Computed values

crystal & symmetry & case & method & remark & total spin magnetic moment of the cell [μB] & maximum site-projected spin moment [μB] \\
\hline
Mg$_{2}$VO$_{3}$ & C2/m & point defect Mg$_{\mathrm{V}}^{×}$, 48-atom simulation cell & DFT-PBEsol & - & 1 & 1.985 \\
Ga$_{5}$As$_{3}$Sb$_{2}$ & Cm & point defect V$_{\mathrm{Sb}}^{×}$, 30-atom simulation cell & DFT (LDA) & doubtful & 0.000 & 0.000 \\